Calculations on Ti₂CuAl₄ (R3m, #160) with HSE12 yield a calculated band gap of 0.00 eV.

With HSE06 hybrid DFT, we obtain for the (100) surface of Pb3SSe2 (P21/m) (14.8 Å film) a calculated band gap of 1.25 eV.

With HSE06 hybrid DFT, we obtain for BaLaO₂I (I4mm, #107) a calculated band gap of 4.66 eV.

Calculations on Hf₂ZrN₂O₃ (Amm2, #38) with TASK yield a calculated band gap of 4.08 eV.